the gas-phase reaction Rh(acac)3 + H2O → Rh(OH)(acac)2 + Hacac, acac: acetylacetonato
functional: ωB97M-V//PBE0-D3(BJ)
remark: not checked against measurements; the saddle lies below the separated products; a lower saddle may have been missed; the barrier from the reactants' complex may be much higher
one-step activation enthalpy at 298 K relative to the separated reactants: 100.7 kJ/mol
ΔG‡ (298 K, 1 bar), one step, relative to separated reactants: 141 kJ/mol
ΔG‡ (500 K, 1 bar), one step, relative to separated reactants: 169 kJ/mol
ΔG‡ (700 K, 1 bar), one step, relative to separated reactants: 197 kJ/mol

gas-phase reaction TiCp2HMe → TiCp2 + CH4
functional: ωB97M-V//PBE0-D3(BJ)
remark: not checked against measurements; the products need a change of spin
Δ‡H at 298 K (one step): 59.4 kJ/mol
Gibbs free energy of activation at 298 K and 1 bar (one step): 62 kJ/mol
Gibbs free energy of activation at 500 K and 1 bar (one step): 64 kJ/mol
Gibbs free energy of activation at 700 K and 1 bar (one step): 67 kJ/mol